{"formula": "ZnFe6Ge", "sg": "P4/mmm", "xc": "PBEsol+SOC", "magnetic moment [μB/atom]": 1.75}
{"formula": "YLiTe2", "sg": "P-3m1", "xc": "MACE-MPA-0 (machine-learned potential)", "G_H [GPa]": 13.93, "VRH Young's modulus [GPa]": 35.29, "elastic tensor component C11 [GPa]": 62.09, "elastic tensor component C12 [GPa]": 17.76, "elastic tensor component C13 [GPa]": 6.59, "elastic tensor component C33 [GPa]": 46.20}
{"formula": "Ga3In2BP6", "sg": "Pmm2", "xc": "HSE06", "remark": "doubtful: it includes the strain energy of another functional's geometry", "ΔE_f [eV per atom]": -0.26}
{"formula": "InHf5", "sg": "P4/mmm", "xc": "PBEsol", "remark": "doubtful: the cell is unstable against strain in DFT", "elastic tensor component C11 [GPa]": 107.1, "elastic tensor component C12 [GPa]": 133.5, "elastic tensor component C13 [GPa]": 86.16, "elastic tensor component C33 [GPa]": 141.0, "elastic tensor component C44 [GPa]": 66.86}
{"formula": "YSI", "sg": "Pmmn", "xc": "rev-vdW-DF2", "volume [Å³ per atom]": 34.2}
{"formula": "Ge3SeS5", "sg": "R3", "case": "in the Pt3SeS5 lattice", "xc": "rVV10", "remark": "without LO-TO splitting", "ω_max(Γ) [cm-1]": 312}
{"formula": "Al4Ir2MoNb", "sg": "P-4m2", "xc": "HSE12s", "mean density of states in a window of roughly ±0.2 eV centred on E_F [states/eV per atom]": 0.266}
{"formula": "Ga4NAs3", "sg": "Pmm2", "xc": "GFN1-xTB (tight binding)", "volume [Å³ per atom]": 20.7}
{"formula": "Sn7C", "sg": "P-43m", "xc": "PBEsol", "H_V (empirical estimate) [GPa]": 2.496, "longitudinal wave speed c_L in a polycrystal [km s⁻¹]": 3.509, "speed of sound (shear waves, polycrystal) [km s⁻¹]": 1.663, "θ_D from the mean sound velocity [K]": 180.8}
{"formula": "Ga2BP3", "sg": "P3m1", "xc": "PBEsol", "min. optical phonon freq. at Γ (imag. as negative) [cm-1]": 74.83}
{"formula": "B2AsSb", "sg": "R3m", "case": "in the B2PSb lattice", "xc": "PET-OMAD-S (machine-learned potential)", "remark": "without LO-TO splitting", "ω_max(Γ) [cm-1]": 734}
{"formula": "Pb2Li2S3", "sg": "C2/m", "xc": "r²SCAN", "remark": "without LO-TO splitting", "ω_max(Γ) [cm-1]": 401}
{"formula": "Co2ZrP2", "sg": "P-3m1", "case": "at p = 4.5 GPa", "xc": "WC", "mean density of states in a window of roughly ±0.2 eV centred on E_F [states/eV per atom]": 0.818}
{"formula": "AlCuFe", "sg": "P4/nmm", "xc": "SevenNet-0 (machine-learned potential)", "ΔE_f [eV per atom]": -0.25}
{"formula": "HfZr2Se3S3", "sg": "P1", "xc": "r2SCAN+D3(BJ)", "ΔE_f [eV per atom]": -1.73}
{"formula": "Ga2Zr6P", "sg": "P-62m", "xc": "r²SCAN", "mass per unit volume [g/cm3]": 6.614, "mean nearest-neighbour distance [Å]": 2.798, "unit-cell edge length a [Å]": 7.461, "unit cell dimension c [Å]": 3.738, "⟨d_NN⟩ (Ga site, 9-fold coordination) [Å]": 2.912}